vdW-DF3-opt1 gives Ga2CO (I-42d) (keeping the Al2CO lattice) a calculated band gap of 1.9 eV. DFT (PBEsol) predicts that KMgSbCl6 (P312) has a calculated band gap of 3.4 eV. DFT (r2SCAN) predicts that Sr2ScBiO6 (R-3) has a lowest optical phonon at the zone centre (negative if imaginary) of -33.99 cm⁻¹, a mean electronic relative permittivity of 4.389, a long-wavelength refractive index (mean over directions) of 2.095 and a birefringence (extraordinary less ordinary index) of -0.023. revTPSS gives YRuSi (P4/nmm) (remark: doubtful: it includes the strain energy of another functional's geometry) an energy of formation of -0.9 eV per atom. DFT (r2SCAN) gives LaCo2Sb2 (Fmmm) a lattice constant a of 6.192 Å, a lattice constant b of 6.193 Å, a lattice constant c of 10.72 Å, a density of 8.086 g/cm³, a mean distance to the nearest neighbour of 2.681 Å and a mean distance from Sb to its 4 nearest neighbours of 2.492 Å. DFT (r2SCAN) gives La2Y3LiS8 (P1) (remark: doubtful: the cell and its end members may not have kept one structure) an energy of mixing from La5LiS8 and Y5LiS8 in the I-4 structure of 15.14 meV/atom. Experimentally, Mn3N (phase not stated) has a formation enthalpy of -31.2 kcal/mol (298 K). RPA@PBEsol gives Mn3N (P-6m2) (remark: doubtful: it includes the strain energy of another functional's geometry) an energy of formation of -0.2 eV per atom. hybrid DFT (HSE06) gives NaCu3S2 (P-3m1) a calculated smallest direct gap of 2.252 eV.